{"formula": "Al-for-Ni substitution at the (011) twin boundary of MnP-structure NiSi", "case": "1.51 solute atoms per nm²", "xc": "r2SCAN meta-GGA", "minimum Al–Si separation [Å]": 2.49, "minimum Al–Ni separation [Å]": 2.51, "Bader charge on the aluminum solute [e]": 2.08, "GB expansion along the plane normal, referenced to the clean GB [Å]": 0.11}